DFT results

## SiO2(101) (α-cristobalite, 4.9 single silanols/nm²), band of the O-H stretch of OH bonded to Si (3 modes per cell) at the reacting site before the step O-H* + SiPh(OMe)3 → O-SiPh(OMe)2* + MeOH, slab model with a cell area of 1.6 nm²
r2SCAN+rVV10 results
average length of the stretching bonds: 0.964 Å
Cartesian force constant of the bonded pair projected onto the bond axis: 48.9 eV/Å²

## pristine Si(001)(2×1), band of the Si-H stretch of SiH bonded to three Si (one mode per cell) at the reacting site after the step SiH4(g) → SiH3* + H* (at neighbouring atoms of two dimers in one row (bare Si and bare Ge)), slab model with a cell area of 2.4 nm²
r2SCAN+rVV10 results
remark: the product may have lower forms
average length of the stretching bonds: 1.494 Å
Cartesian force constant of the bonded pair projected onto the bond axis: 15.9 eV/Å²

## hydroxylated (-111)-oriented monoclinic HfO2 surface with 2.3 × 10¹⁴ terminal and 2.3 × 10¹⁴ bridging OH per cm², band of the C-O stretch of CO bonded to Mo (the lower in wavenumber of 2 such; 2 modes per cell) at the reacting site after the step Mo(CO)6 → Mo(CO)5* + CO, slab model with a cell area of 1.3 nm²
rev-vdW-DF2 results
remark: the product may have lower forms
average length of the stretching bonds: 1.156 Å

## hydroxylated α-Al2O3(0001), with 15.3 bridging OH per nm², band of the O-H stretch of OH bonded to two Al (the higher in wavenumber of 2 such; 3 modes per cell) at the reacting site before the step O-H* + SiMe3(NMe2) → O-SiMe3* + HNMe2, 1.4 nm² cell
PBEsol results
average length of the stretching bonds: 0.968 Å